1. gaseous CaF, name: calcium monofluoride: G0W0@ωB97X-D3(BJ)//ωB97X-D3(BJ) (remark: not checked against measurements) binding energy of occupied level 1 (counted from the highest, with levels of like energy grouped) 6.1 eV, binding energy of occupied level 2 (counted from the highest, with levels of like energy grouped) 12.5 eV, binding energy of occupied level 3 (counted from the highest, with levels of like energy grouped) 13.0 eV, binding energy of occupied level 4 (counted from the highest, with levels of like energy grouped) 33.4 eV
2. gaseous AlCl2Br, name: bromodichloroaluminium: G0W0@ωB97X-D3(BJ)//ωB97X-D3(BJ) binding energy of occupied level 1 (counted from the highest, with levels of like energy grouped) 11.4 eV
3. gaseous Pd(O2CH), name: (formato)palladium: G0W0@ωB97X-D3(BJ)//ωB97X-D3(BJ) (remark: not checked against measurements) binding energy of occupied level 1 (counted from the highest, with levels of like energy grouped) 9.6 eV, binding energy of occupied level 2 (counted from the highest, with levels of like energy grouped) 9.6 eV, binding energy of occupied level 3 (counted from the highest, with levels of like energy grouped) 10.0 eV, binding energy of occupied level 4 (counted from the highest, with levels of like energy grouped) 10.2 eV, binding energy of occupied level 5 (counted from the highest, with levels of like energy grouped) 10.6 eV, binding energy of occupied level 6 (counted from the highest, with levels of like energy grouped) 11.0 eV
4. gaseous Ta(SH), name: (sulfanyl)tantalum: G0W0@ωB97X-D3(BJ)//ωB97X-D3(BJ) (remark: not checked against measurements; a ground state's spin is unsure) binding energy of occupied level 1 (counted from the highest, with levels of like energy grouped) 6.9 eV, binding energy of occupied level 2 (counted from the highest, with levels of like energy grouped) 7.6 eV, binding energy of occupied level 3 (counted from the highest, with levels of like energy grouped) 7.6 eV, binding energy of occupied level 4 (counted from the highest, with levels of like energy grouped) 7.7 eV, binding energy of occupied level 5 (counted from the highest, with levels of like energy grouped) 10.2 eV, binding energy of occupied level 6 (counted from the highest, with levels of like energy grouped) 11.3 eV